## WFeMo<sub>8</sub> (#2)
r2SCAN results
remark: not the ground state
density of states N(E) averaged over approximately E<sub>F</sub> ± 0.2 eV: 0.593 states/eV per atom
spin polarization ratio near the Fermi energy: 10.20 %
highest spin moment of any atom: 2.929 μ_B

## In<sub>2</sub>NiPd (#123)
vdW-DF-cx results
density of states N(E) averaged over approximately E<sub>F</sub> ± 0.2 eV: 0.385 states/eV per atom
average Fermi velocity: 8.065 10⁵ m/s

## W<sub>2</sub>NbMoC<sub>2</sub> (#6)
r²SCAN+rVV10 results
density of states N(E) averaged over approximately E<sub>F</sub> ± 0.2 eV: 0.388 states/eV per atom

## Sc2CuGa3 (P3m1)
r2SCAN results
density of states N(E) averaged over approximately E<sub>F</sub> ± 0.2 eV: 0.196 states/eV per atom

## CuSi (#71), under an applied pressure of 10 GPa
r2SCAN results
density of states N(E) averaged over approximately E<sub>F</sub> ± 0.2 eV: 0.228 states/eV per atom

## PtMo (#38)
AM05 results
density of states N(E) averaged over approximately E<sub>F</sub> ± 0.2 eV: 0.709 states/eV per atom

## PbHfSe<sub>3</sub>Te (#156), under biaxial strain of +2.4% in the (0001) plane
SCAN+rVV10 results
density of states N(E) averaged over approximately E<sub>F</sub> ± 0.2 eV: 0.201 states/eV per atom

## Pt<sub>6</sub>MoTi (#123)
BLYP results
density of states N(E) averaged over approximately E<sub>F</sub> ± 0.2 eV: 0.899 states/eV per atom
spin polarization ratio near the Fermi energy: 48.00 %
highest spin moment of any atom: 1.172 μ_B

## RhIrMo<sub>2</sub> (#123)
LDA results
density of states N(E) averaged over approximately E<sub>F</sub> ± 0.2 eV: 0.544 states/eV per atom
average Fermi velocity: 6.709 10⁵ m/s

## Ti<sub>3</sub>C (#71)
HISS results
density of states N(E) averaged over approximately E<sub>F</sub> ± 0.2 eV: 0.581 states/eV per atom
average Fermi velocity: 3.737 10⁵ m/s

## ZrMoSe3Te (P3m1)
LDA results
density of states N(E) averaged over approximately E<sub>F</sub> ± 0.2 eV: 0.353 states/eV per atom

## AuInGa2 (P4/mmm)
r2SCAN results
density of states N(E) averaged over approximately E<sub>F</sub> ± 0.2 eV: 0.379 states/eV per atom
intraband plasma frequency ω<sub>p</sub> (isotropic average): 8.816 eV
basal-plane Drude plasma energy ħω_p: 9.028 eV
ω<sub>p</sub> ∥ c: 8.376 eV
ρ<sub>0λ</sub> averaged over transport directions: 8.563 10⁻¹⁶ Ω m²
basal-plane resistivity scaling figure of merit (ρ<sub>0λ</sub>): 8.419 10⁻¹⁶ Ω m²